DFT results

compound; space group; case; theory; remark; resistivity times mean free path, ρλ (along c) [10⁻¹⁶ Ω m²]
Ti₃WRu₂; P4/mmm, no. 123; -; r2SCAN; -; 14.38
ordered Ru₂Ge₀.₅Si₀.₅; P4/mmm, no. 123; constrained to the Pt₄GeSi lattice; r2SCAN; -; 7.726
Cu3Ge; I4/mmm; -; r2SCAN; doubtful: two programs disagree under PBEsol; 11.04
YZrInGa; P4mm; on the lattice of ScZrInGa; PBEsol; -; 29.32
YRu₂Cu₂C; P4/mmm, no. 123; -; r2SCAN; -; 14.11
YPd2Al3; P6/mmm; -; r2SCAN; -; 12.90
ordered PdIn₀.₅Al₀.₅; P4/mmm, no. 123; -; r2SCAN; -; 11.69
ZrCuSn; P6̄m2, no. 187; constrained to the ZrCuGa lattice; PBEsol; -; 24.44
Ca₂Sb; P4/nmm, no. 129; constrained to the Y₂Sb lattice; PBEsol; -; 22.73
TiCuAl; P63/mmc; -; r2SCAN; -; 4.746
YAg₂Si₂; I4/mmm, no. 139; -; r2SCAN; -; 21.07
ZrNi₂Si₂; I4/mmm, no. 139; ε_[001] = -0.75%, uniaxial; r2SCAN; -; 7.033
ZrNbTa2Ge2; P4mm; -; r2SCAN; -; 27.83
AlTaGe; P4/nmm, no. 129; constrained to the MgTaGe lattice; PBEsol; -; 22.17
Y₃PdZn₂; P3̄m1, no. 164; -; r2SCAN; -; 17.73
MgGa₄; I4/m, no. 87; -; PBEsol; -; 7.350